First-principles data

At the DFT-r2SCAN level, a Ga atom (bonded to 4 O; 3.14 Å from the defect) at an O vacancy holding one H (charge -1; as H on metal; the missing O was bonded to 1 Ga and 2 Zn; nearest metals Zn at 1.4 Å, Ga at 1.6 Å, Zn at 2.3 Å, Zn at 3.2 Å and Zn at 3.3 Å) in amorphous Ga-Zn oxide (Ga:Zn = 1:2) (remark: such values missed their lab check; a learned potential made the glass; metals trap two of the electrons, and in HSE06 such forms are almost never as stable as charge +1; the sign means little, as η is near 1) shows a quadrupole coupling C_Q of ⁷¹Ga of 25.6 MHz and a field-gradient asymmetry η of 0.91.
At the DFT-r2SCAN level, a Ga atom (bonded to 4 O; to 5 O without the defect; 2.50 Å from the defect) at interstitial H (charge -1; as a hydroxyl; nearest metals Ga at 2.3 Å, Ga at 2.3 Å, Ga at 2.4 Å, Ga at 2.5 Å and Ga at 2.9 Å) in Ga2O3 in the amorphous state (remark: such values missed their lab check; a learned potential made the glass; metals trap two of the electrons; includes a lasting rearrangement of the glass) shows a quadrupole coupling C_Q of ⁷¹Ga of 16.5 MHz and a field-gradient asymmetry η of 0.71.